Computed values

| Crystal | Case | Theory | Remark | Result |
|---|---|---|---|---|
| bare tetragonal W2N(001), of the β-Mo2N type | etch step NF3(g) → 2 F (each on 1 W) + NF (on 1 W) (NF3 breaking its N-F bond), in-plane supercell area: 1.46 nm2 | rev-vdW-DF2//r2SCAN+rVV10 | not checked against measurements; its electronic state is in doubt; the surface is metastable, as it has a lower form | ΔE from the separated reactants to the product -7.88 eV |
| clean Ge(001)-2×1 | reaction InCl3(g) → InCl2* + Cl* (dissociative adsorption; the two halves go to neighbouring atoms of two dimers in one row) at whichever two nearby dimer atoms give the lowest path (bare Ge and bare Ge), 2.56 nm² cell | r2SCAN+rVV10 | not checked against measurements; a state with two lone dangling bonds may have a lower, spin-polarized form; other bonds change too | ΔE_rxn from the separated reactants to the product -2.70 eV |
| fluorinated m-HfO2(-111) with 18.3 F/nm² | ligand transfer F* + AlCl(CH3)2 → Cl* + AlF(CH3)2, which hands Cl to a top Hf atom (originally bonded to 5 F and 3 O), in-plane supercell area: 1.31 nm2 | rev-vdW-DF2//r2SCAN+rVV10 | not checked against measurements; the ligand ends on another atom; the starting site has a lower form; the surface is metastable, as it has a lower form | energy of the separated products relative to the most strongly bound state found 1.46 eV |
| Si28B24N54C8H10 model of amorphous SiBCN with 8 at.% hydrogen | reaction Si-C + CH3OH → Si-OCH3 + H-C of one molecule with one Si-C bond, lowest identified by screening such bonds | rev-vdW-DF2 on r2SCAN+rVV10 geometries | the same calculation in r2SCAN+rVV10 missed its lab check on reaction energies; the glass is a bond-switching model; this glass's gap and easiest reactions may be those of defects; the attacked bond doesn't fully break | reaction energy ΔE referenced to the isolated molecule and the bare glass, negative if favorable -2.90 eV |
| reaction ZrF* + H* → Zr* + HF* on Al-terminated D023-ZrAl3(110) | - | rev-vdW-DF2 | this method puts whole depositions too far uphill | reaction energy for separately adsorbed reactants and products 2.58 eV |
| LaAlO3 in non-crystalline form | reaction La-O + H2 → La-H + H-O of one molecule with one La-O bond, one typical site with d(La–O) = 2.64 Å, CN(attacked La) = 7 O, CN(leaving O) = 2 Al + 1 La, angles at O = 92° and 113° to this bond | rev-vdW-DF2 on r2SCAN+rVV10 geometries | the same calculation in r2SCAN+rVV10 missed its lab check on reaction energies; a learned potential made the glass; other bonds change too; the search is unsure in glasses with a metal; the attacked bond doesn't fully break | reaction energy ΔE referenced to the isolated molecule and the bare glass, negative if favorable 1.44 eV |
| the reaction Ta(NH2)Cp2* → TaCp2* + NH2* on N-terminated ε-TaN(10-11) | - | RPBE//rev-vdW-DF2 | this method puts whole depositions too far uphill | reaction energy for separately adsorbed reactants and products -1.03 eV |
| SiF3CH3* dissociation into CH3* and SiF3* on Pt(111) | - | optB88-vdW//rev-vdW-DF2 | not checked against measurements | reaction energy for separately adsorbed reactants and products -0.76 eV |